First-principles data

HISS gives tetragonal ordered Pd₂Ge₀.₅Si₀.₅ (P4/mmm) a lowest zone-center optical phonon frequency (negative if imaginary) of 92.29 cm⁻¹.
r²SCAN gives cubic Li-Cu-Sn compound Li₂CuSn (F4̄3m) a lowest zone-center optical phonon frequency (negative if imaginary) of 136.7 cm⁻¹.
GGA-PBEsol predicts that trigonal aluminum lead oxide (AlPbO₃) (P3̄1m) has a lowest zone-center optical phonon frequency (negative if imaginary) of 74.25 cm⁻¹.
PET-OMat-S (machine-learned potential) predicts that CaMg2P2 (P-3m1) (-3.6% uniaxial strain along [0001]) has a lowest zone-center optical phonon frequency (negative if imaginary) of 163.4 cm⁻¹, a lattice thermal conductivity (κxx + κyy + κzz)/3 at room temperature of 7.582 W m-1 K-1, a κL perpendicular to c at room temperature of 7.591 W m-1 K-1, a lattice thermal conductivity in the c direction at room temperature of 7.564 W m-1 K-1 and a κl,avg (300 K, no isotope scattering) of 7.743 W m-1 K-1.
GGA-PBEsol gives tetragonal Mn-Cu-Zn compound MnCuZn₆ (P4/mmm) ((001) in-plane biaxial strain of +2%) a lowest zone-center optical phonon frequency (negative if imaginary) of 103.1 cm⁻¹.
HSE gives Ta₃AlC₂ MAX phase (under 16 GPa pressure) a lowest zone-center optical phonon frequency (negative if imaginary) of 56.77 cm⁻¹.
r²SCAN predicts that delta-Pd₂Al₃ (under 4.5 GPa pressure) has a lowest zone-center optical phonon frequency (negative if imaginary) of 157.5 cm⁻¹.
SevenNet-0 (machine-learned potential) predicts that rhombohedral cadmium mercury zinc selenide (CdHgZn₂Se₄) (R3m) has a lowest zone-center optical phonon frequency (negative if imaginary) of 21.82 cm⁻¹.
PET-OMAD-S (machine-learned potential) gives monoclinic tin zinc selenide (SnZnSe₂) (Cm) a lowest zone-center optical phonon frequency (negative if imaginary) of 42.52 cm⁻¹.
r²SCAN+D3(BJ) predicts that hexagonal YFI₂ (P6₃/mmc) ((112̄0) in-plane biaxial strain of +3%) has a lowest zone-center optical phonon frequency (negative if imaginary) of 10.23 cm⁻¹.
r²SCAN gives tetragonal Cs₂Sr₂SbAs (P4mm) a lowest zone-center optical phonon frequency (negative if imaginary) of 28.60 cm⁻¹, a lattice thermal conductivity (κxx + κyy + κzz)/3 at room temperature of 0.729 W m-1 K-1, a κL perpendicular to c at room temperature of 0.861 W m-1 K-1, a lattice thermal conductivity in the c direction at room temperature of 0.464 W m-1 K-1 and a κl,avg (300 K, no isotope scattering) of 0.730 W m-1 K-1.
PET-OMat-S (machine-learned potential) gives Sc2RhNi (P4/mmm) a lowest zone-center optical phonon frequency (negative if imaginary) of 124.3 cm⁻¹.
WC predicts that orthorhombic sodium platinum sulfide (Na₂PtS₂) (Immm) has a lowest zone-center optical phonon frequency (negative if imaginary) of 91.43 cm⁻¹.
r²SCAN gives monoclinic MgCu₂SnSSe₃ (Cm) a lowest zone-center optical phonon frequency (negative if imaginary) of 60.49 cm⁻¹.
r²SCAN predicts that Y2SiMoO8 (I-4) (+2.4% biaxial strain in the (001) plane) has a lowest zone-center optical phonon frequency (negative if imaginary) of 109.7 cm⁻¹, a mean clamped-ion dielectric constant of 4.292, a polarization-averaged long-wavelength refractive index of 2.072 and a birefringence n∥ − n⊥ relative to the optic axis of -0.090.
r²SCAN predicts that rhombohedral cesium barium fluoride (CsBaF₃) (R3c) has a lowest zone-center optical phonon frequency (negative if imaginary) of 49.06 cm⁻¹.
MACE-MPA-0 (machine-learned potential) gives Hf2CN4 (P-3m1) a lowest zone-center optical phonon frequency (negative if imaginary) of 106.1 cm⁻¹.
PET-OMat-S (machine-learned potential) predicts that tetragonal lithium palladium arsenide (LiPd₅As) (P4/mmm) has a lowest zone-center optical phonon frequency (negative if imaginary) of 77.49 cm⁻¹.
MACE-MPA-0 (machine-learned potential) gives Ta2Cr3Mn (R-3m) (on the lattice of Ta2V3Mn) a lowest zone-center optical phonon frequency (negative if imaginary) of 96.15 cm⁻¹.
sX-LDA predicts that tetragonal tetrachloroplumbane (PbCl₄) (I4̄2m) (under 3 GPa pressure) has a lowest zone-center optical phonon frequency (negative if imaginary) of 68.18 cm⁻¹.
BLYP gives tetragonal NaMgBN₂ (I4̄m2) a lowest zone-center optical phonon frequency (negative if imaginary) of 167.5 cm⁻¹.
HSE gives CrB-type tungsten monoboride (-1.2% [010] uniaxial strain) a lowest zone-center optical phonon frequency (negative if imaginary) of 166.9 cm⁻¹.
PET-OMat-S (machine-learned potential) gives MnGe (P6/mmm) (on the lattice of MnSn) a lowest zone-center optical phonon frequency (negative if imaginary) of 102.0 cm⁻¹.
GGA-PBEsol gives delafossite silver indium oxide (+2.4% [11̄00] uniaxial strain) a lowest zone-center optical phonon frequency (negative if imaginary) of 84.23 cm⁻¹.